First-principles data

4H-SiC (P63mc) with a substitutional N concentration of 1.3×10²¹/cm³ (2.78% of Si lattice sites), neutral dopant in a periodic supercell, quasi-cubic site with 4 C neighbors, undoped r2SCAN lattice parameters, C$_s$ site symmetry, without SOC by DFT (r2SCAN) (remark: not checked against measurements; another form is close in energy, and other methods may prefer it; the valence band edge is ill-defined) => calculated mean energy of the majority-spin N p level in the gap (above the valence band edge) 0.94 eV, calculated bottom of the majority-spin N p level in the gap (above the valence band edge) 0.67 eV, calculated top of the majority-spin N p level in the gap (above the valence band edge) 1.09 eV, fractional occupation of the in-gap N p level in the majority spin channel 100 %, share on N of the majority-spin N p level in the gap 35 %